Formula & Symmetry & System & Theory & Remark & Result & measured \\
\hline
Al$_{3}$Ni$_{2}$IrY$_{3}$ & P-62m & (10-10)-oriented surface, film 18.1 angstroms in thickness & HSE06 & doubtful: it includes the strain energy of another functional's geometry & surface energy 1.5 J/m² & - \\
GaIn$_{3}$ScN$_{5}$ & Imm2 & - & r2SCAN & - & theoretical band gap 0.7 eV & - \\
AlCuSc$_{2}$ & P4/mmm & - & WC & - & density of states within about 0.4 eV of the Fermi level 0.744 states/eV per atom & - \\
Ru3GeSi2 & P4/mmm & - & r2SCAN & - & energy of formation -0.5 eV per atom & - \\
SnCr$_{2}$ZnO$_{6}$ & R3 & neutral chromium on the tin site, vs. pure elements, 40 atoms/cell & LDA & doubtful: it includes the strain energy of another functional's geometry & defect formation energy -0.1 eV & - \\
CuAgSrSi$_{2}$ & I-4m2 & zinc replacing silver, 1 of 5 replaced & LDA & - & density of states within about 0.4 eV of the Fermi level 0.307 states/eV per atom & - \\
CdHg3Zn2Te6 & Pm & neutral Zn vacancy (site 1 of 2), 24-atom cell, from the pure elements & vdW-DF-cx & doubtful: it includes the strain energy of another functional's geometry & defect formation energy 1.7 eV & - \\
Al$_{2}$PtCa & R3m & (11-20)-oriented surface, film 6.5 angstroms in thickness & PBEsol & - & work function 3.5 eV & - \\
Zn$_{3}$Hg$_{2}$S$_{4}$Se & Cm & - & r2SCAN & - & lattice constant a 13.24 Å; lattice constant b 3.969 Å; lattice constant c 9.821 Å & - \\
Ni$_{3}$Pd$_{2}$Pt$_{2}$Fe$_{3}$ & P4mm & - & LDA & doubtful: it includes the strain energy of another functional's geometry & energy of formation 0.0 eV per atom & - \\
ordered Ba$_4$AuPTe$_{0.5}$Se$_{0.5}$S & Pm, no. 6 & - & PBEsol & - & energy of mixing from Ba4AuPSeS and Ba4AuPTeS in the Pm structure -9.655 meV/atom & - \\
Y$_{8}$O$_{3}$N & C222 & - & optPBE-vdW & doubtful: it includes the strain energy of another functional's geometry & energy of formation -1.8 eV per atom & - \\
PdRh$_{7}$ & Fm-3m & gold replacing palladium, 1 of 4 replaced & r2SCAN & - & lattice constant a 7.651 Å; mean distance from the doped site to its 12 nearest neighbours 2.730 Å; change in volume per atom 0.557 % & - \\
CaLiAs & Pnma & - & r2SCAN & - & theoretical band gap 1.6 eV & - \\
Rb$_2$KTeH & #123 & neutral missing Te atom, 40-atom supercell, referenced to the pure elements & HSE06 & doubtful: it includes the strain energy of another functional's geometry & defect formation energy 4.3 eV & - \\
Cu2GeSeS2 & Cc & - & LDA & doubtful: it includes the strain energy of another functional's geometry & energy of formation -0.4 eV per atom & - \\
Ti4Mo3 & Cm & (010) surface, 7.9 Å film & r2SCAN & - & work function 3.5 eV & - \\
Au$_{2}$BrI & P4$_{2}$cm & 2D form, 1L & HSE06+BSE & - & binding energy of the lowest direct exciton 0.888 eV; energy of the lowest bright exciton 2.571 eV & - \\
AgNa$_{4}$Cl$_{5}$ & C2/m & tellurium replacing chlorine (site 2 of 3), 1 of 15 replaced & DD-PBE0 & doubtful & theoretical widest gap near the Fermi level 2.763 eV & - \\
YCu3Se3 & R-3 & Zn substituting for Cu, 1 in 12 & PBEsol & - & theoretical widest gap near the Fermi level 0.824 eV; theoretical gap between filled and empty levels 0.000 eV & undoped YCu3Se3 (trigonal, P-3): band gap 0.88 eV (thermal gap from conductivity) \\
In8TeS2Se5 & Pm & sheet, 2 layers & HISS & doubtful & ionization potential 6.3 eV & - \\
Pd$_{4}$Ti$_{3}$ & R-3 & copper replacing palladium (8-fold site), 1 of 16 replaced & PBEsol & - & density of states within about 0.4 eV of the Fermi level 1.065 states/eV per atom & - \\
CaAl2Si2-type Mg$_{2}$BaAs$_{2}$ & P-3m1 & (11-20)-oriented surface, film 6.7 angstroms in thickness & r2SCAN+rVV10 & - & surface energy 0.9 J/m² & - \\
Zn7Al & C2/m & - & r2SCAN & - & density of states within about 0.4 eV of the Fermi level 0.311 states/eV per atom & - \\
ZrHfCSi & P4/mmm & - & SevenNet-0 (machine-learned potential) & - & shear modulus (Hill average) 82.76 GPa; Young's modulus (Hill average) 211.8 GPa; elastic constant C11 237.8 GPa; elastic constant C12 137.1 GPa; elastic constant C13 68.43 GPa; elastic constant C33 431.7 GPa & - \\
Cu$_{4}$AgNi & P-3m1 & (10-10)-oriented surface, film 9.0 angstroms in thickness & HISS & - & density of states within about 0.2 eV of the Fermi level 0.219 states/eV per atom; spin polarisation near the Fermi level -3.36 %; largest spin moment on one atom 0.976 μB & - \\
InSiS$_{3}$ & P-31m & - & PET-OMAD-S+D3(BJ) (machine-learned potential) & - & elastic constant C44 10.33 GPa; Poisson's ratio (Hill average) 0.267 & - \\
SrTe$_{2}$ & Pnma & neutral tellurium vacancy (7-fold site), supercell of 24 atoms & PBEsol & - & theoretical widest gap near the Fermi level 0.555 eV; theoretical gap between filled and empty levels 0.555 eV & - \\
Ga$_{2}$SrSe$_{2}$Te$_{2}$ & Cccm & - & HSE06 & - & theoretical widest gap near the Fermi level 1.839 eV; theoretical gap between filled and empty levels 1.839 eV & - \\
NbNaK$_{2}$Se$_{4}$ & I-42m & (100)-oriented surface, film 8.0 angstroms in thickness & r2SCAN & doubtful: the cells may differ in a second way, such as a distortion that only some of them made, so their differences needn't come from the stated change & ionization potential 6.0 eV & - \\
AlZn$_{2}$Rh$_{3}$ & Cmmm & (010)-oriented surface, film 18.9 angstroms in thickness & HSE06 & - & work function 4.8 eV & - \\
Cu2BiO4 & C2/c & Se substituting for Bi, 1 in 4 & PBEsol & doubtful: it relaxed to a cell whose proportions differ from the given one's by over 8% & density of states within about 0.4 eV of the Fermi level 0.431 states/eV per atom; spin polarisation near the Fermi level 5.98 %; net spin moment of the cell 2.623 μB; largest spin moment on one atom 0.424 μB & - \\